Simulation summary

TiMo15 in Pm-3m was studied in HSE06 (remark: doubtful), where its N(E) within ~0.4 eV of E_F equals 0.398 states/eV per atom.

Within r2SCAN, MnOs6Ga6 in Immm is found to have a N(E) within ~0.4 eV of E_F of 0.652 states/eV per atom, a degree of spin polarisation around E_F of 13.63 % and a largest local magnetic moment (spin contribution) of 4.307 μ_B.

RuWMoO8 in Cm (-0.75% biaxial strain parallel to (100)) was studied in r2SCAN, where its N(E) within ~0.4 eV of E_F equals 0.212 states/eV per atom.

Within SOGGA, Pt4CoRuCu8 in P2/m is found to have a N(E) within ~0.4 eV of E_F of 0.638 states/eV per atom, a degree of spin polarisation around E_F of -19.20 % and a largest local magnetic moment (spin contribution) of 1.492 μ_B.